We ran PBEsol on Mn3CoB4 [Amm2] and found that its average transport spin polarization P (phonon scattering only) is 44 %, its largest phonon-limited transport spin polarisation along any direction is 65 %, its magnitude of the mean phonon-limited current spin polarization is 44 % and its phonon-limited resistivity along the most conductive direction at 300 K is 36.12 μΩ cm. We ran PBEsol on Fe3Co4 [R-3] and found that its average transport spin polarization P (phonon scattering only) is 97 %, its largest phonon-limited transport spin polarisation along any direction is 98 %, its magnitude of the mean phonon-limited current spin polarization is 97 % and its phonon-limited resistivity along the most conductive direction at 300 K is 2.70 μΩ cm. When C15 PrFe2 [Fd-3m] is calculated with PBEsol, the average transport spin polarization P (phonon scattering only) is 42 %, the largest phonon-limited transport spin polarisation along any direction is 42 %, the magnitude of the mean phonon-limited current spin polarization is 42 % and the phonon-limited resistivity along the most conductive direction at 300 K is 39.52 μΩ cm.